Task: estimate the HSE06@PBE result for Mg$_{3}$Zn$_{5}$O$_{8}$ (Amm2, #38).
Answer: calculated band-gap energy 3.4 eV

Q: What does HSE06@PBE give for Al$_{2}$PAs (P3m1, #156) (-4.5% equibiaxial strain in (11-20))?
A: The calculated band-gap energy is 1.4 eV.